Calculated properties

AgNi$_2$Au$_2$Sn [Imm2, orthorhombic] / r²SCAN+rVV10 (remark: doubtful: the cell and its end members may not have kept one structure) / mixing energy relative to AgNi$_4$Sn and AgAu$_4$Sn in the F-43m structure 39.34 meV per atom